Computed values

harmonic transition-state theory on optB88-vdW//rev-vdW-DF2 run on Al(CH₃)₃* dissociation into Al(CH₃)₂* and CH₃* on Rh(100) (remark: the same calculation in rev-vdW-DF2 missed its lab check on barriers; it probably has a faster way to split) finished: log10 of the backward rate constant in s⁻¹ (300 °C, per site at unit coverages) = 9.7, log10 of the reaction probability per collision from the gas (300 °C) = 0.0
harmonic transition-state theory on RPBE//rev-vdW-DF2 run on reaction ZrCp2Cl* + Al(CH3)3Cl* → Zr(CH3)Cp2Cl* + Al(CH3)2Cl* on Al-terminated D023-ZrAl3(110) (remark: only an estimate, as no saddle converged) finished: log10 of the backward rate constant in s⁻¹ (300 °C, per site at unit coverages) = 3.2
harmonic transition-state theory on r2SCAN+rVV10//rev-vdW-DF2 run on reaction Ru(cymene)(chd)* + O* → Ru(cyclo[C(CH(CH3)2)CHCHC(CH2)CHCH])(chd)* + OH* on Ru(0001), chd: 1,3-cyclohexadiene, cymene: p-cymene (remark: the same calculation in rev-vdW-DF2 missed its lab check on barriers; an adsorbate's ring lies on the surface, and has nearly left its metal) finished: log10 of the backward rate constant in s⁻¹ (300 °C, per site at unit coverages) = -20.2
harmonic transition-state theory on RPBE//rev-vdW-DF2 run on Mo(PF₃)₆* → Mo(PF₃)₅* + PF₃* on Mo(110) precovered with 3.4 I atoms/nm², 1.75 nm² surface supercell (remark: an adsorbed state may be short-lived; the barrier may be too high, as the path starts above the reactants' lowest state; only an estimate, as no saddle converged) finished: log10 of the backward rate constant in s⁻¹ (300 °C, per site at unit coverages) = 10.5
harmonic transition-state theory on rev-vdW-DF2 run on formation of SiHI₂* and H* from SiH₂I₂* on the Co/Si-terminated CoSi(100) slab with CH₂CHCH₂ preadsorbed at a surface density of 3.4 nm⁻², 1.17 nm² surface supercell (remark: this method missed its lab check on clean surfaces' barriers; the layer rearranges into a higher form than its reference, and a lower one may exist) finished: log10 of the backward rate constant in s⁻¹ (300 °C, per site at unit coverages) = 11.6, log10 of the reaction probability per collision from the gas (300 °C, if the layer doesn't block it) = 0.0
harmonic transition-state theory on r2SCAN+rVV10//rev-vdW-DF2 run on the reaction Ir(EtCp)(cod)* + O* → Ir(cyclo[CCH2CH2CHCHCH2CH2CH])(EtCp)* + OH* on Ir(100), cod: 1,5-cyclooctadiene (remark: the same calculation in rev-vdW-DF2 missed its lab check on barriers; an adsorbate's ring lies on the surface, and has nearly left its metal) finished: log10 of the backward rate constant in s⁻¹ (300 °C, per site at unit coverages) = -36.5
harmonic transition-state theory on RPBE//rev-vdW-DF2 run on the reaction CH2CHCHC* → CHCHCHC* + H* on Ni/Si-terminated NiSi(010) (axes b < a < c) (remark: the surface itself rearranges) finished: log10 of the backward rate constant in s⁻¹ (300 °C, per site at unit coverages) = 5.9
harmonic transition-state theory on optB88-vdW//rev-vdW-DF2 run on reaction AlH(Cp)* → AlH* + (Cp)* on Al/Ru-terminated RuAl(110) (remark: the same calculation in rev-vdW-DF2 missed its lab check on barriers) finished: log10 of the backward rate constant in s⁻¹ (300 °C, per site at unit coverages) = 9.6
harmonic transition-state theory on optB88-vdW//rev-vdW-DF2 run on step SiBr₃N(CH₃)₂* → N(CH₃)₂* + SiBr₃* on the tetragonal polymorph of MoSi₂, (110) facet, Mo/Si-terminated (remark: the same calculation in rev-vdW-DF2 missed its lab check on barriers; only an estimate, as no saddle converged) finished: log10 of the backward rate constant in s⁻¹ (300 °C, per site at unit coverages) = 2.8, log10 of the reaction probability per collision from the gas (300 °C) = 0.0
harmonic transition-state theory on RPBE//rev-vdW-DF2 run on the reaction HCl* → Cl* + H* on Al/Ir-terminated IrAl(110) precovered with 7.8 Cl per nm², 1.02 nm² cell (remark: the layer rearranges into a higher form than its reference, and a lower one may exist; the barrier may be too high, as the path starts above the reactants' lowest state) finished: log10 of the backward rate constant in s⁻¹ (300 °C, per site at unit coverages) = 7.5
harmonic transition-state theory on RPBE//rev-vdW-DF2 run on SiF₃CH₃* dissociation into CH₃* and SiF₃* on Pt(111) finished: log10 of the backward rate constant in s⁻¹ (300 °C, per site at unit coverages) = -6.7, log10 of the reaction probability per collision from the gas (300 °C) = -20.7
harmonic transition-state theory on rev-vdW-DF2 run on dissociation of adsorbed SiH₄ into adsorbed SiH₃ and adsorbed H on the Si-terminated (011) surface of PtSi (b < a < c setting) precovered with 17.7 Pt per nm², 1.58 nm² surface supercell (remark: this method missed its lab check on clean surfaces' barriers; a bond is so stretched that an adsorbate may be little more than its pieces; the saddle has no imaginary mode on a rigid slab) finished: log10 of the backward rate constant in s⁻¹ (300 °C, per site at unit coverages) = -3.8
harmonic transition-state theory on r2SCAN+rVV10//rev-vdW-DF2 run on Si₃H₈* → SiH₃SiH₂* + SiH₃* on Si-terminated NiSi₂(111) with 5.2 CH₂CHCH₂ nm⁻² preadsorbed, 1.15 nm² surface supercell (remark: the same calculation in rev-vdW-DF2 missed its lab check on clean surfaces' barriers; the surface itself rearranges; the layer rearranges into a higher form than its reference, and a lower one may exist; the layer has a lower arrangement that the search missed; the search may have missed a lower arrangement of the layer; no saddle, and the path may rise further) finished: log10 of the backward rate constant in s⁻¹ (300 °C, per site at unit coverages) = -7.8
harmonic transition-state theory on r2SCAN+rVV10//rev-vdW-DF2 run on SiHI₂(ads) → SiI₂(ads) + H(ads) on Mo₃Si(110) (Si termination, F precoverage 14.8 nm⁻²), 1.35 nm² surface supercell (remark: the same calculation in rev-vdW-DF2 missed its lab check on clean surfaces' barriers; the surface itself rearranges; the layer rearranges into a lower form than its reference; the layer has a lower arrangement that the search missed; the layer rearranges into a higher form than its reference, and a lower one may exist; may include a further rebuilding of the surface) finished: log10 of the backward rate constant in s⁻¹ (300 °C, per site at unit coverages) = 6.6
harmonic transition-state theory on rev-vdW-DF2 run on the reaction Si3H8* → SiH3SiHSiH3* + H* on Ru/Si-terminated CsCl-type RuSi(110) precovered with 6.2 CO per nm², 0.97 nm² cell (remark: this method missed its lab check on clean surfaces' barriers; an adsorbed state may be short-lived; the barrier may be too high, as the path starts above the reactants' lowest state) finished: log10 of the backward rate constant in s⁻¹ (300 °C, per site at unit coverages) = 4.7
harmonic transition-state theory on rev-vdW-DF2 run on Mo(HBr)(NH)Br* dissociation to Mo(NH)Br* + HBr* on β-Mo₂N(001) (Mo/N termination) (remark: this method missed its lab check on barriers) finished: log10 of the backward rate constant in s⁻¹ (300 °C, per site at unit coverages) = 5.1
harmonic transition-state theory on RPBE//rev-vdW-DF2 run on dissociation of adsorbed SiH₃CH₃ into adsorbed SiH₂CH₃ and H on the Si-terminated C54-TiSi₂(111) surface precovered with 1.7 C₆H₆/nm², 1.82 nm² surface supercell finished: log10 of the backward rate constant in s⁻¹ (300 °C, per site at unit coverages) = 7.8
harmonic transition-state theory on optB88-vdW//rev-vdW-DF2 run on the reaction TaH(NH2)Cp2* → Ta(NH2)Cp2* + H* on N-terminated ε-TaN(10-11) (remark: the same calculation in rev-vdW-DF2 missed its lab check on barriers) finished: log10 of the backward rate constant in s⁻¹ (300 °C, per site at unit coverages) = 1.7
harmonic transition-state theory on r2SCAN+rVV10//rev-vdW-DF2 run on SiH₃CH₃_ad → CH₃_ad + SiH₃_ad on Co-precovered CoSi₂(111) (Si-term., 5.4 Co_ad/nm²), 1.12 nm² surface supercell (remark: the same calculation in rev-vdW-DF2 missed its lab check on clean surfaces' barriers; may include the slab's own magnetism; the program warned about an electronic state; only an estimate, as no saddle converged) finished: log10 of the backward rate constant in s⁻¹ (300 °C, per site at unit coverages) = 1.8
harmonic transition-state theory on RPBE//rev-vdW-DF2 run on the reaction AlH(CH3)2* → Al(CH3)2* + H* on Al-terminated γ-TiAl(110) precovered with 17.5 F per nm², 1.37 nm² cell (remark: the surface itself rearranges; the layer has a lower arrangement that the search missed; the barrier may be too high, as the path starts above the reactants' lowest state; the layer rearranges into a higher form than its reference, and a lower one may exist; the search may have missed a lower arrangement of the layer; may include a further rebuilding of the surface) finished: log10 of the backward rate constant in s⁻¹ (300 °C, per site at unit coverages) = -9.0
harmonic transition-state theory on rev-vdW-DF2 run on elementary step TiCl₄* + SiI₃* → TiCl₃* + SiClI₃* on Si/Ti-terminated Ti₅Si₃(0001) (remark: this method missed its lab check on barriers; the program warned about an electronic state; an adsorbed state has a lower form, perhaps behind a barrier; a pose with a barely broken bond is lower; close to its periodic image, so may depend on the cell's size; a much lower path may exist; the path's real top is probably higher; only an estimate, as no saddle converged) finished: log10 of the backward rate constant in s⁻¹ (300 °C, per site at unit coverages) = 1.9
harmonic transition-state theory on rev-vdW-DF2 run on Si₂H₆* → SiH₃SiH₂* + H* on TaSi₂(101̄2), Si-terminated, 7.9 CH₃ nm⁻² precoverage, 1.53 nm² surface supercell (remark: this method missed its lab check on clean surfaces' barriers; the surface itself rearranges; the layer rearranges into a higher form than its reference, and a lower one may exist; an adsorbed state may be short-lived; the layer has a lower arrangement that the search missed; the barrier may be too low, as DFT didn't follow the whole path) finished: log10 of the backward rate constant in s⁻¹ (300 °C, per site at unit coverages) = 0.8
harmonic transition-state theory on optB88-vdW//rev-vdW-DF2 run on I loss from SiI₃OCH₃* to give SiI₂OCH₃* and I* on the Si-terminated (210) facet of HfSi (axis convention b < c < a) (remark: the same calculation in rev-vdW-DF2 missed its lab check on barriers; it probably has a faster way to split) finished: log10 of the backward rate constant in s⁻¹ (300 °C, per site at unit coverages) = 5.2, log10 of the reaction probability per collision from the gas (300 °C) = 0.0
harmonic transition-state theory on r2SCAN+rVV10//rev-vdW-DF2 run on the reaction Al(hfac)Cl2* → Al(hfac)Cl* + Cl* on Al/Cu-terminated θ-CuAl2(101), hfac: hexafluoroacetylacetonate (remark: the same calculation in rev-vdW-DF2 missed its lab check on barriers; an earlier saddle may be higher) finished: log10 of the backward rate constant in s⁻¹ (300 °C, per site at unit coverages) = 5.1, log10 of the reaction probability per collision from the gas (300 °C) = 0.0